amorphous 3:2:1 indium-gallium-zinc oxide, O atom (bonded to 1 In, 1 Ga and 1 Zn; 3.33 Å from the defect) at interstitial H (charge -1; as H on metal; nearest metals In at 1.8 Å, In at 2.2 Å, Ga at 3.0 Å, Zn at 3.6 Å and In at 3.7 Å)
functional: r²SCAN
remark: not checked against measurements; a learned potential made the glass; usually not the lowest form at this charge; includes a lasting rearrangement of the glass; without the cell's charged background, about 0.2 eV higher per unit of positive charge; with the core hole its sign may differ
O 1s BE shift (initial state only) vs. mean O BE of the defect-free film: 0.70 eV
initial-state O 1s core-level binding energy shift relative to the same atom in the defect-free structure: 0.23 eV

amorphous In-Ga-O with In:Ga = 1:2, O atom (bonded to 2 In and 1 Ga; 2.76 Å from the defect) at an O vacancy (charge 0; the missing O was bonded to 1 In and 2 Ga; nearest metals Ga at 1.7 Å, In at 1.8 Å, Ga at 2.4 Å, Ga at 3.4 Å and Ga at 3.4 Å)
functional: r²SCAN
remark: not checked against measurements; a learned potential made the glass; it may ionize in a larger cell; with the core hole its sign may differ
O 1s BE shift (initial state only) vs. mean O BE of the defect-free film: -0.71 eV
initial-state O 1s core-level binding energy shift relative to the same atom in the defect-free structure: -0.20 eV

amorphous In-Ga-Zn oxide (In:Ga:Zn = 2:1:3), O atom (of a hydroxyl; neighbours Zn at 2.06 Å (which has 4 O), In at 2.08 Å (5 O), Zn at 2.26 Å (5 O); H at 1.039 Å; 1.04 Å from the defect) at an O vacancy holding two H (charge +2; as one H on metal and a hydroxyl; the missing O was bonded to 3 In and 1 Zn; nearest metals In at 2.0 Å, Zn at 2.3 Å, In at 2.4 Å, In at 2.8 Å and Zn at 2.8 Å)
functional: r²SCAN
remark: not checked against measurements; a learned potential made the glass; without the cell's charged background, about 0.2 eV higher per unit of positive charge; with the core hole its sign may differ
O 1s BE shift (initial state only) vs. mean O BE of the defect-free film: 0.64 eV
initial-state O 1s core-level binding energy shift relative to the same atom in the defect-free structure: 0.89 eV

amorphous Ga-Zn-O with Ga:Zn = 1:1, O atom (bonded to 4 Zn; 3.37 Å from the defect) at an O vacancy (charge 0; the missing O was bonded to 1 Ga and 3 Zn; nearest metals Zn at 1.5 Å, Zn at 1.6 Å, Zn at 1.9 Å, Ga at 1.9 Å and Zn at 3.7 Å)
functional: r²SCAN
remark: not checked against measurements; a learned potential made the glass; with the core hole its sign may differ
O 1s BE shift (initial state only) vs. mean O BE of the defect-free film: 0.31 eV
initial-state O 1s core-level binding energy shift relative to the same atom in the defect-free structure: -0.13 eV

amorphous In-Ga-O with In:Ga = 1:5, O atom (bonded to 1 In and 2 Ga; 3.38 Å from the defect) at an O vacancy holding two H (charge +2; as one H on metal and a hydroxyl; the missing O was bonded to 1 In and 2 Ga; nearest metals Ga at 1.8 Å, Ga at 1.9 Å, In at 2.3 Å, Ga at 3.1 Å and Ga at 3.3 Å)
functional: r²SCAN
remark: not checked against measurements; a learned potential made the glass; without the cell's charged background, about 0.2 eV higher per unit of positive charge; with the core hole its sign may differ
O 1s BE shift (initial state only) vs. mean O BE of the defect-free film: 0.29 eV
initial-state O 1s core-level binding energy shift relative to the same atom in the defect-free structure: 0.09 eV